Simulation summary

Crystal, Space group, System, Method, Result
Ir3 Ni1, P4/mmm, "substitutional Pt impurity at the Ni site (PtNi), 1 in every 8 substituted", HSE06, density of states within about 0.4 eV of the Fermi level 0.686 states/eV per atom
Ba1 Ge1 P2, I-42d, -, PET-OMAD-S (machine-learned potential), bulk modulus 47 GPa